Computed values

With TASK, we obtain for Au$_{2}$BaSiSe$_{2}$Te$_{2}$ (space group No. 5) a harmonic average of the effective mass of holes over crystal directions of 0.681 m_e. With DFT-r2SCAN, we obtain for monoclinic ordered CuInSe0.5S0.5Te (space group C2, monoclinic) (remark: doubtful: the gap is so narrow that the bands may be inverted) a harmonic average of the effective mass of holes over crystal directions of 0.380 m_e.